Calculated properties

harmonic transition-state theory on r2SCAN+rVV10//rev-vdW-DF2 run on reaction RhO(MeCp)* → Rh(MeCp)* + O* on Rh(100) (remark: the same calculation in rev-vdW-DF2 missed its lab check on barriers; a ligand is bound by another atom than usual; an adsorbate's ring lies on the surface, and has nearly left its metal) finished: log₁₀(k_−1/s⁻¹), reverse step, per site with θ = 1 for each reacting adsorbate, T = 300 °C = 6.9
RPBE ΔSCF on r2SCAN+rVV10 geometries run on bare Mo(110) slab, C atom (bonded to 3 H and Si; one of 3 alike) of intact adsorbed SiMe3(OMe), at a coverage of 0.89/nm² (remark: not checked against measurements; the hole is probably overscreened in this small cell; a charge-transfer final state, so the main line may lie higher) finished: core-level C 1s binding-energy shift (relative to C bonded to 3 H and Si in gaseous SiMe3(OMe), after adding the adsorbate-free surface's work function) = 0.01 eV
LAK on r2SCAN geometries run on InP (space group F-43m) doped with 3.1×10²⁰ cm⁻³ Ga occupying 1.56% of the In sublattice, neutral dopants in a periodic supercell, lattice constants fixed at the undoped r2SCAN+rVV10 values, without SOC (remark: not checked against measurements) finished: cell volume times rms matrix element of the dopant potential between conduction states separated by 0.93 Å⁻¹ and lying 0.88 eV from the band edge = 66 eV Å³
RPBE//rev-vdW-DF2 run on Al(N(CH₃)₂)F₂/Al-terminated D0₂₃-ZrAl₃(110) (remark: the same calculation in rev-vdW-DF2 missed its lab check) finished: adsorption energy ΔE_ads (exothermic negative) = -1.68 eV, formation energy relative to Al(s), CH₄(g), NH₃(g), HF(g) and H₂(g) = -2.07 eV
r2SCAN+rVV10 run on lone N₂ molecule on free-standing 2D 1H-WS₂ with one S vacancy in the top plane and one in the bottom plane, as close as possible, TS geometry for crossing the membrane (remark: the top is a crossing of two spin states, not a saddle; the spin crossing may be too high; the gas bonds to the opening on its way, and may stay there; the molecule splits and forms again on the way; the molecule can also react with the sheet) finished: vertical distance from the center of mass (COM) to the sheet's midplane = 2.05 angstrom, in-plane distance from the molecule's centre of mass to the defect centre = 0.15 angstrom, acute angle between the molecular axis and the normal to the sheet = 5 degrees, Bader charge of the molecule = -0.68 e, shortest N(molecule)–W(sheet) distance = 2.13 angstrom, N-N bond length in the molecule = 1.172 angstrom
PBE0-D3(BJ)//ωB97X-D3(BJ) run on the gas-phase dissociative electron attachment e⁻ + Rh(CO)(NH3) → Rh(NH3)⁻ (as loosely held pieces) + CO (remark: not checked against measurements) finished: thermodynamic threshold energy at 0 K = 2.36 eV
HSE06 on r2SCAN geometries run on GaSb (space group F4̄3m, cubic), under (001)[110] shear, all other stress components relaxed (remark: on a coarse k-mesh that may miss the band edges) finished: band-gap energy at the highest point of the r2SCAN stress–strain curve = 0.00 eV
r2SCAN run on α-quartz GeO₂ (space group P3₁21, trigonal), P atom occupying a Ge lattice site neighboring a N atom occupying an O lattice site, C1-symmetric defect with net charge 0 finished: P–N bond length at the defect = 1.542 angstrom, net μ_spin = 0 μB
r2SCAN+rVV10 run on hydroxylated α-cristobalite SiO₂(101) with 4.9 single silanols per nm², reaction O-Hf(C5H5)2Me* + H2O → O-Hf(C5H5)2(OH)* + CH4 (co-reactant's ligand exchange; following O-H* + HfCp2Me2 → O-Hf(C5H5)2Me* + CH4; the grafted Hf is bonded to one O of the surface), lateral cell area of 1.63 nm² (remark: the saddle may be that of another motion) finished: ZPE(TS) − ZPE(adsorbed state) = -0.06 eV, zero-point energy correction to the transition-state energy relative to the separated reactants = 0.06 eV
PBEsol on r2SCAN+rVV10 geometries run on free-standing Hf₀.₅Zr₀.₅O₂ slab (parent phase: polar orthorhombic Pca21, orientation: (011), cation layers: 12), polar along c, Hf and Zr ordered in alternate layers, positive face with 3 adsorbed H₂O minus 1 H⁺, negative face with 3 adsorbed H₂O plus 1 H⁺, all per 37 Å² (remark: not checked against measurements; some molecules are loosely bound and turn easily; sensitive to the arrangement of H) finished: vacuum level of the positively polarized surface relative to the negatively polarized surface = -0.55 eV
LAK on r2SCAN geometries run on amorphous In-Ga oxide (In:Ga = 1:5), O atom (bonded to 2 In and 1 Ga; 3.30 Å from the defect) at an O vacancy holding two H (charge 0; as two H on metals; the missing O was bonded to 3 Ga; nearest metals Ga at 1.9 Å, Ga at 2.0 Å, Ga at 2.1 Å, Ga at 3.7 Å and Ga at 3.9 Å) (remark: such values missed their lab check; a learned potential made the glass) finished: ¹⁷O QCC (C_Q) = 5.06 MHz
B3LYP-D4/C-PCM run on first intermediate in the aqueous cleavage of the Si-N bond of SiCl(OH)2-NHSiH3 (a cluster model of nitride with leftover Cl) by two HF, 3 further explicit waters, etchant at 1 mol/L, its parts already together, associative path; at this point: adduct finished: Si-N bond distance (bond to the leaving group) = 1.710 angstrom, length of the new Si-F bond = 1.714 angstrom, entering group–reaction centre–leaving group bond angle = 92 degrees
r2SCAN with HSE06 band edges run on hafnon (HfSiO₄), vanadium atom occupying a Hf lattice site, under the most favourable growth conditions for the dopant, Δμ_V = -4.04 eV and Δμ_Hf = -7.79 eV relative to the elemental phases (remark: not checked against measurements) finished: formation energy at the VBM for charge state +1 = 0.11 eV, formation energy at the VBM for charge state 0 = 1.89 eV, formation energy at the VBM for charge state -1 = 4.81 eV, formation energy at the VBM for charge state -2 = 9.96 eV, formation energy with the Fermi level at midgap = 1.19 eV
r2SCAN+rVV10 on rescaled rev-vdW-DF2 geometries run on a layer of atomic N on the Cu(100) surface, 5.1 N atoms/nm² (remark: the same calculation in rev-vdW-DF2 missed its lab check on pure metals; metastable, as a structure with two adatoms bonded lies lower) finished: mean E_ads per N from NH₃(g) with release of 3/2 H₂(g), negative for exothermic adsorption = 1.30 eV
LDA run on HfO₂ in the centrosymmetric, antipolar orthorhombic Pbca structure, in-plane lattice fixed to the polar phase's (101) plane at +3% biaxial strain, most stable orientation of this phase (remark: not checked against measurements) finished: minimum pseudocubic lattice parameter = 5.043 angstrom, intermediate axis length of the pseudocubic unit cell = 5.087 angstrom, pseudocubic long-axis length = 5.127 angstrom
HSE06 run on diamond cubic Si, substitutional Be dopant, charge -1, spin 1/2, about Cs symmetry, nucleus: Si with 4 Si at 2.36 to 2.37 Å, 3.91 Å from the atom with the most spin (remark: probably depends on the cell's size) finished: net spin within the atom's Voronoi cell = 0.025 electrons, l = 0 projected spin population in the atom's PAW sphere = 0.001 electrons, p-projected spin magnetization within the atom's PAW sphere = 0.012 electrons, d-orbital spin population in the atom's PAW sphere = 0.001 electrons
r2SCAN ΔSCF on r2SCAN+rVV10 geometries run on TiN(100) (clean surface), Si atom (bonded to 3 H and Cl, and to N of the surface) of intact adsorbed SiH3Cl, at a coverage of 0.86/nm² (remark: not checked against measurements; at best metastable, as a reacted form is lower) finished: ΔBE(Si 2p3/2) vs. Si bonded to 3 H and Cl in SiH₃Cl(g) (adsorbate-free surface work function added) = -3.28 eV, initial-state part of the Si 2p3/2 shift (relative to Si bonded to 3 H and Cl in gaseous SiH3Cl, after adding the adsorbate-free surface's work function) = -0.39 eV, final-state (screening) part of the Si 2p3/2 shift (relative to Si bonded to 3 H and Cl in gaseous SiH3Cl, after adding the adsorbate-free surface's work function) = -2.89 eV
r2SCAN run on regular O atom (as a self-trapping site) near the interface of SiO2 on the polar faces of 4H-SiC, 1.0 Å into the amorphous SiO₂ from interface 1, the Si face (0001) of 4H-SiC against SiO₂, site bonded to 2 Si (remark: one site in one model; shallow levels aren't counted) finished: stable charge state q for all Fermi levels in the 4H-SiC gap = 0.00 e
DD-r2SCAN run on wurtzite GaN (space group P63mc), Li on Ga's site next to interstitial F, net spin 1 μB at charge -2 and 0 μB at charge -3 (remark: the pair isn't bound at some charges; such barriers missed their lab check, and real ones can be far lower) finished: Eb,n (classical, CC diagram, q = -2 before capture) = 0.00 eV, Marcus barrier for electron capture in charge state -2 = 0.00 eV, Marcus barrier height for hole trapping at the defect with charge -3 = 0.61 eV
RPBE//rev-vdW-DF2 run on the reaction Al(C2H5)2(dmap)* → Al(C2H5)2* + dmap* on Al-terminated Ni2Al3(10-11), dmap: 1-dimethylamino-2-propoxide (remark: this method puts whole depositions too far uphill) finished: ΔE of reaction with adsorbates at infinite separation = -0.37 eV
r2SCAN-D4//ωB97X-D3(BJ) run on gas-phase dissociative ionization e⁻ + GeCl3(NMe2) → GeCl3 + NMe2⁺ (rearranged) + 2 e⁻ (remark: not checked against measurements) finished: thermodynamic threshold energy at 0 K = 8.74 eV
r2SCAN-D4/SMD//B3LYP-D4 run on Ge–N bond scission by HCl(aq) in the GeF₃-NHGe(OH)₃ cluster model of an oxidized Ge nitride surface, 3 more waters included explicitly, 1 mol dm⁻³ etchant with its components already associated, proceeds associatively (remark: this method missed its lab check; rough, as its top isn't a saddle) finished: maximum Gibbs energy rise from the reactants or any minimum to a later transition state at 25 °C = 47.1 kJ mol⁻¹, log10 of the per-bond transition state theory rate in s⁻¹ at 25 °C with 1 M preformed etchant complex = 4.5
LAK on r2SCAN geometries run on amorphous gallium-zinc oxide (1:2 Ga:Zn), Ga atom (bonded to 4 O; 2.40 Å from the defect) at interstitial H (charge +1; as a hydroxyl; nearest metals Zn at 2.4 Å, Ga at 2.4 Å, Zn at 2.5 Å, Zn at 2.7 Å and Ga at 2.9 Å) (remark: such values missed their lab check; a learned potential made the glass) finished: ⁷¹Ga quadrupolar coupling constant C_Q = -21.7 MHz
LAK on r2SCAN geometries run on Zn₂SnO₄ (P₄₁₂₂) with 3.12% of the O sites occupied by F (1.5×10²¹ cm⁻³), q = 0 dopants repeated periodically, site bonded to 3 Zn and 1 Sn, r2SCAN lattice constants of the undoped host, site point group 1, spin-orbit omitted (remark: the same calculation in HSE06 missed its lab check; another form is close in energy, and other methods may prefer it) finished: BM shift (undoped host, RBA, same electron density n) = 1.357 eV, optical effective mass of the undoped host in the rigid-band approximation at the same electron concentration = 0.466 m_e, bare plasma energy for the same number of electrons in the rigid bands of the undoped host = 2.14 eV
rev-vdW-DF2//r2SCAN+rVV10 run on Hf(OiPr)4 adsorbed on Si0.5Ge0.5(100)-(2×1), with one H on each dimer atom, coverage 0.41 per nm², reacted: its Hf on 1 Ge, 1 of its O on 1 Si, inserted into a surface bond, and in the surface 1 Ge-Si bond opened (remark: not checked against measurements; one random arrangement of the alloy; counts from the monomer, though the vapour can be largely dimers; other products may be lower) finished: adsorption energy of the reacted state relative to the gas-phase molecule (negative if exothermic) = -0.74 eV
r2SCAN+rVV10 run on acetylacetone (enol) adsorbed on fluorinated MgO(111), with 13.1 bridging F per nm², molecular adsorbate, areal density 1.09 nm⁻² finished: surface preparation energy (distortion to the adsorption geometry) = 0.01 eV, adsorbate preparation energy = 0.01 eV, adsorbate-surface interaction energy relative to the deformed fragments = -0.49 eV, change in nonlocal dispersion energy on adsorption = -0.34 eV
HSEsol run on theta-Al₂O₃, Mg atom occupying an Al lattice site neighboring a Mg atom occupying an Al lattice site, most favourable atomic arrangement for each defect charge (remark: its two charges lie on unlike sites or axes; not checked against measurements) finished: E(0/+) - E_VBM = 0.51 eV, rate of change with pressure of ET − EV for the (+1/0) level = -11 meV/GPa, linear pressure coefficient of E_CBM − ε(+1/0) = 56 meV/GPa
r2SCAN on r2SCAN+rVV10 geometries run on amorphous Si₃N₄ surface bearing 4.3 F nm⁻² and 4.3 NH nm⁻², intact adsorbed GaMe3, at a coverage of 0.86/nm² (remark: one small patch, and a learned potential made the glass; the surface is metastable, as it has a lower form) finished: E_vac(with adsorbate) − E_vac(without adsorbate) = 0.66 eV
r2SCAN on HSE06 geometries run on 4H-SiC, Sc atom occupying a Si lattice site, 4H polytype, charge 0, spin 1/2, on the quasi-cubic site of Si, about Cs symmetry, nucleus: C with 4 Si at 1.87 to 1.89 Å, 2.95 Å from the atom with the most spin, mean of 2 alike (remark: in a test radical the isotropic part was over 25% off the all-electron value) finished: A_iso(¹³C) = 3.97 MHz, dipolar ¹³C hyperfine coupling constant T (A∥ = a_iso + 2T) = 2.24 MHz
r2SCAN+rVV10 run on hydroxylated anatase TiO₂(001) at a terminal OH coverage of 4.7 nm⁻², O atom (bonded to O) of intact adsorbed O3, at a coverage of 0.78/nm² (remark: the real surface's full reconstruction is left out) finished: bond length d(O-O) = 1.26 angstrom, height above the topmost non-hydrogen atom of the adsorbate-free surface = 0.8 angstrom
r2SCAN run on interstitial H in amorphous In-Si oxide (In:Si = 14:1) (remark: a learned potential made the glass; not checked against measurements; some of its traps are shallow in r2SCAN, and may ionise in a larger cell) finished: site-to-site spread (1σ) in the energy of an OH group next to two trapped electrons, referenced to the hydride, for charge state -1 = 0.32 eV
a mean-field microkinetic model on optB88-vdW//rev-vdW-DF2 (worse than guessing on published processes) run on thermal ALD of Ti5Si3 on Si/Ti-terminated Ti5Si3(0001) from TiCl4, then SiH4, then H2, doses: 10 Pa for 2 s then 100 Pa for 10 s then 100 Pa for 10 s, with 5 s purges (remark: this model missed its lab check; some by-products' volatility is assumed; no growth of Ti5Si3, with solid TiH2 favoured; that may be false, as this functional puts deposition too far uphill) finished: net number of Si atoms deposited per unit area per cycle at 100 °C = 0.00 atoms/nm², net number of Ti atoms deposited per unit area per cycle at 100 °C = 0.00 atoms/nm²